First-principles data

When substitutional Pt on the C site (PtC) in zinc-blende silicon carbide (charge +1, 1 unpaired electron) is calculated with r2SCAN, the displacement of Pt from the lattice site is 0.31 Å.